First-principles data

At the MS0 level, hexagonal GaV4GeC2 [No. 187] (remark: doubtful: it includes the strain energy of another functional's geometry) shows a formation energy of -0.51 eV per atom.